First-principles data

- (Ga2O3)0.274(SnO2)0.51(ZnO)0.217 glass: r2SCAN+rVV10 (remark: a learned potential made the glass) harmonic heat capacity (100 K) 0.181 J/(g K), harmonic heat capacity (150 K) 0.270 J/(g K), harmonic heat capacity (200 K) 0.339 J/(g K), harmonic heat capacity (250 K) 0.391 J/(g K), harmonic heat capacity (300 K) 0.430 J/(g K), harmonic heat capacity (400 K) 0.479 J/(g K)
- amorphous Al87Ti13 oxide: r2SCAN+rVV10 (remark: a learned potential made the glass) harmonic heat capacity (500 K) 0.978 J/(g K), harmonic heat capacity (600 K) 1.03 J/(g K)
- amorphous Ge50Te30Se20: r2SCAN+rVV10 (remark: a learned potential made the glass) harmonic heat capacity (500 K) 0.272 J/(g K), harmonic heat capacity (600 K) 0.273 J/(g K)
- glassy Zr77Ni9Ta6P8 (at.%): r²SCAN (remark: a learned potential made the glass) harmonic heat capacity (500 K) 0.276 J/(g K), harmonic heat capacity (600 K) 0.277 J/(g K)
- 64SiO2·36Li2O glass: r2SCAN+rVV10 (remark: a learned potential made the glass) harmonic heat capacity (500 K) 1.25 J/(g K), harmonic heat capacity (600 K) 1.32 J/(g K)
- glassy Co59Y25B16 (at.%): r²SCAN (remark: a learned potential made the glass) harmonic heat capacity (100 K) 0.234 J/(g K), harmonic heat capacity (150 K) 0.303 J/(g K), harmonic heat capacity (200 K) 0.341 J/(g K), harmonic heat capacity (250 K) 0.365 J/(g K), harmonic heat capacity (300 K) 0.380 J/(g K), harmonic heat capacity (400 K) 0.397 J/(g K)
- Ge35As5Se60 glass (at.%): r2SCAN+rVV10 (remark: a learned potential made the glass) harmonic heat capacity (100 K) 0.219 J/(g K), harmonic heat capacity (150 K) 0.265 J/(g K), harmonic heat capacity (200 K) 0.288 J/(g K), harmonic heat capacity (250 K) 0.300 J/(g K), harmonic heat capacity (300 K) 0.308 J/(g K), harmonic heat capacity (400 K) 0.315 J/(g K)
- amorphous As22Se78: r2SCAN+rVV10 (remark: a learned potential made the glass) harmonic heat capacity (500 K) 0.314 J/(g K), harmonic heat capacity (600 K) 0.316 J/(g K)
- (Bi2O3)0.404(Al2O3)0.351(TeO2)0.246 glass: r2SCAN+rVV10 (remark: a learned potential made the glass) harmonic heat capacity (500 K) 0.380 J/(g K), harmonic heat capacity (600 K) 0.393 J/(g K)
- Ga6Ge37Te57 glass (at.%): r2SCAN+rVV10 (remark: a learned potential made the glass) harmonic heat capacity (500 K) 0.238 J/(g K), harmonic heat capacity (600 K) 0.238 J/(g K)
- (SiO2)0.95(ZnO)0.05 glass: r2SCAN+rVV10 (remark: a learned potential made the glass) harmonic heat capacity (100 K) 0.259 J/(g K), harmonic heat capacity (150 K) 0.404 J/(g K), harmonic heat capacity (200 K) 0.526 J/(g K), harmonic heat capacity (250 K) 0.629 J/(g K), harmonic heat capacity (300 K) 0.716 J/(g K), harmonic heat capacity (400 K) 0.850 J/(g K)
- (SiO2)0.67(Al2O3)0.136(BaO)0.193 glass: r2SCAN+rVV10 (remark: a learned potential made the glass) harmonic heat capacity (100 K) 0.233 J/(g K), harmonic heat capacity (150 K) 0.347 J/(g K), harmonic heat capacity (200 K) 0.442 J/(g K), harmonic heat capacity (250 K) 0.521 J/(g K), harmonic heat capacity (300 K) 0.586 J/(g K), harmonic heat capacity (400 K) 0.683 J/(g K)
- amorphous Ni69Si19Mg12: r²SCAN (remark: a learned potential made the glass) harmonic heat capacity (500 K) 0.492 J/(g K), harmonic heat capacity (600 K) 0.498 J/(g K)
- N52Si48 glass (2.982 g/cm3): r2SCAN+rVV10 (remark: a learned potential made the glass) harmonic heat capacity (500 K) 0.947 J/(g K), harmonic heat capacity (600 K) 1.01 J/(g K)
- (Ta2O5)0.37(HfO2)0.342(ZrO2)0.288 glass: r2SCAN+rVV10 (remark: a learned potential made the glass) harmonic heat capacity (100 K) 0.131 J/(g K), harmonic heat capacity (150 K) 0.194 J/(g K), harmonic heat capacity (200 K) 0.243 J/(g K), harmonic heat capacity (250 K) 0.280 J/(g K), harmonic heat capacity (300 K) 0.307 J/(g K), harmonic heat capacity (400 K) 0.343 J/(g K)
- HfO2-ZrO2 glass (molar ratio 93:7): r2SCAN+rVV10 (remark: a learned potential made the glass) harmonic heat capacity (100 K) 0.117 J/(g K), harmonic heat capacity (150 K) 0.174 J/(g K), harmonic heat capacity (200 K) 0.219 J/(g K), harmonic heat capacity (250 K) 0.252 J/(g K), harmonic heat capacity (300 K) 0.277 J/(g K), harmonic heat capacity (400 K) 0.309 J/(g K)
- glassy Cu66Si34 (at.%): r²SCAN (remark: a learned potential made the glass; some cells are partly ordered) harmonic heat capacity (100 K) 0.279 J/(g K), harmonic heat capacity (150 K) 0.361 J/(g K), harmonic heat capacity (200 K) 0.405 J/(g K), harmonic heat capacity (250 K) 0.430 J/(g K), harmonic heat capacity (300 K) 0.445 J/(g K), harmonic heat capacity (400 K) 0.461 J/(g K)
- amorphous Sn70Si30 oxide: r2SCAN+rVV10 (remark: a learned potential made the glass) harmonic heat capacity (500 K) 0.519 J/(g K), harmonic heat capacity (600 K) 0.542 J/(g K)
- Si0.62B0.31Al0.07O0.53N0.86 glass: r2SCAN+rVV10 (remark: a learned potential made the glass) harmonic heat capacity (500 K) 1.03 J/(g K), harmonic heat capacity (600 K) 1.11 J/(g K)
- C58H42 glass (1.477 g/cm3): r2SCAN+rVV10 (remark: a learned potential made the glass) harmonic heat capacity (100 K) 0.327 J/(g K), harmonic heat capacity (150 K) 0.517 J/(g K), harmonic heat capacity (200 K) 0.706 J/(g K), harmonic heat capacity (250 K) 0.897 J/(g K), harmonic heat capacity (300 K) 1.09 J/(g K), harmonic heat capacity (400 K) 1.45 J/(g K)
- amorphous Zn46Sn23In17W14 oxide: r2SCAN+rVV10 (remark: a learned potential made the glass) harmonic heat capacity (100 K) 0.182 J/(g K), harmonic heat capacity (150 K) 0.259 J/(g K), harmonic heat capacity (200 K) 0.317 J/(g K), harmonic heat capacity (250 K) 0.359 J/(g K), harmonic heat capacity (300 K) 0.391 J/(g K), harmonic heat capacity (400 K) 0.431 J/(g K)
- (Bi2O3)0.205(TiO2)0.084(TeO2)0.711 glass: r2SCAN+rVV10 (remark: a learned potential made the glass) harmonic heat capacity (100 K) 0.165 J/(g K), harmonic heat capacity (150 K) 0.222 J/(g K), harmonic heat capacity (200 K) 0.263 J/(g K), harmonic heat capacity (250 K) 0.293 J/(g K), harmonic heat capacity (300 K) 0.316 J/(g K), harmonic heat capacity (400 K) 0.344 J/(g K)
- amorphous Ge38As29Se33: r2SCAN+rVV10 (remark: a learned potential made the glass) harmonic heat capacity (500 K) 0.324 J/(g K), harmonic heat capacity (600 K) 0.326 J/(g K)
- Al0.54Hf0.46O0.79N0.62 glass: r2SCAN+rVV10 (remark: a learned potential made the glass) harmonic heat capacity (500 K) 0.440 J/(g K), harmonic heat capacity (600 K) 0.460 J/(g K)
- glassy Fe46Co38B16 (at.%): r²SCAN (remark: a learned potential made the glass) harmonic heat capacity (500 K) 0.474 J/(g K), harmonic heat capacity (600 K) 0.482 J/(g K)
- glassy Fe52Co34B14 (at.%): r²SCAN (remark: a learned potential made the glass) harmonic heat capacity (100 K) 0.235 J/(g K), harmonic heat capacity (150 K) 0.329 J/(g K), harmonic heat capacity (200 K) 0.382 J/(g K), harmonic heat capacity (250 K) 0.414 J/(g K), harmonic heat capacity (300 K) 0.435 J/(g K), harmonic heat capacity (400 K) 0.458 J/(g K)
- Zr0.64Y0.36O0.73N0.73 glass: r2SCAN+rVV10 (remark: a learned potential made the glass) harmonic heat capacity (500 K) 0.493 J/(g K), harmonic heat capacity (600 K) 0.508 J/(g K)
- glassy Zr51La20Ta19Cu10 (at.%): r²SCAN (remark: a learned potential made the glass; the alloy has partly unmixed) harmonic heat capacity (500 K) 0.214 J/(g K), harmonic heat capacity (600 K) 0.215 J/(g K)
- (SnO2)0.395(In2O3)0.19(Al2O3)0.17(ZnO)0.245 glass: r2SCAN+rVV10 (remark: a learned potential made the glass) harmonic heat capacity (500 K) 0.513 J/(g K), harmonic heat capacity (600 K) 0.531 J/(g K)
- glassy Fe87Zr13 (at.%): r²SCAN (remark: a learned potential made the glass) harmonic heat capacity (100 K) 0.237 J/(g K), harmonic heat capacity (150 K) 0.314 J/(g K), harmonic heat capacity (200 K) 0.351 J/(g K), harmonic heat capacity (250 K) 0.371 J/(g K), harmonic heat capacity (300 K) 0.383 J/(g K), harmonic heat capacity (400 K) 0.396 J/(g K)
- Si93O7 glass (at.%, 2.329 g/cm3): r2SCAN+rVV10 (remark: a learned potential made the glass) harmonic heat capacity (500 K) 0.834 J/(g K), harmonic heat capacity (600 K) 0.857 J/(g K)
- amorphous Ge20Se71S9: r2SCAN+rVV10 (remark: a learned potential made the glass) harmonic heat capacity (100 K) 0.225 J/(g K), harmonic heat capacity (150 K) 0.271 J/(g K), harmonic heat capacity (200 K) 0.296 J/(g K), harmonic heat capacity (250 K) 0.310 J/(g K), harmonic heat capacity (300 K) 0.318 J/(g K), harmonic heat capacity (400 K) 0.327 J/(g K)